According to DFT-PBEsol, a neutral Zr vacancy (VZr) in ordered Zr0.25Ti0.75Au (P4mm) (32-atom cell) has a density of states within about 0.4 eV of the Fermi level of 0.745 states/eV per atom.
According to DFT-r2SCAN, Co9PdB4P2 (Cmme) (middle pair) has a density of states within about 0.4 eV of the Fermi level of 0.591 states/eV per atom, a spin polarisation near the Fermi level of -38.38 %, a net spin moment of the cell of 20.18 μB, a largest spin moment on one atom of 1.197 μB and an interaction energy of the pair (negative for attraction) of -0.097 eV.
According to DFT-r2SCAN, PdPt2Co5 (Pmm2) has a density of states within about 0.4 eV of the Fermi level of 0.832 states/eV per atom, a spin polarisation near the Fermi level of -63.84 % and a largest spin moment on one atom of 2.127 μB.
According to TM, a Se-for-Te substitution (SeTe) (site 1 of 2) in BiSc5Te4 (C2/m) (1 in 12) has a density of states within about 0.4 eV of the Fermi level of 0.640 states/eV per atom.
At the DFT-HSE06 level, a Na-for-Ti substitution (NaTi) in CsCl-type RuTi (1 in 16) shows a density of states within about 0.4 eV of the Fermi level of 0.208 states/eV per atom.
At the DFT-PBEsol level, a neutral Pb-on-Zn antisite in La5ZnPb3 (P63/mcm) (36-atom cell) shows a density of states within about 0.4 eV of the Fermi level of 1.108 states/eV per atom.
According to DFT-PBEsol, a Ge-for-Ga substitution (GeGa) in GaMo2C MAX phase (P63/mmc) (1 in 8) has a density of states within about 0.4 eV of the Fermi level of 0.575 states/eV per atom.
At the DFT-PBEsol level, Mn substituting for Ti in Ti2Nb2GaC3 (P63/mmc) (25% Mn) shows a density of states within about 0.4 eV of the Fermi level of 0.441 states/eV per atom, a spin polarisation near the Fermi level of -8.97 %, a net spin moment of the cell of 1.14 μB and a largest spin moment on one atom of 1.210 μB.
At the DFT-HSE06 level, a neutral Pt vacancy in Ba4PtPdBr2 (P2/m) (32-atom cell) shows a density of states within about 0.4 eV of the Fermi level of 0.497 states/eV per atom.
According to optB88-vdW, Pd2ScY (Immm) has a density of states within about 0.4 eV of the Fermi level of 0.716 states/eV per atom.
According to BEEF-vdW, Ta substituting for Ti (next to 4 Cu and 4 Ru) in Ti4Ru3Cu (Pmmm) (1 in 16) has a density of states within about 0.4 eV of the Fermi level of 0.601 states/eV per atom.
At the DFT (LDA) level, Ge substituting for C in Zr3AlC2 MAX phase (P63/mmc) (6.25% Ge) shows a density of states within about 0.4 eV of the Fermi level of 0.322 states/eV per atom.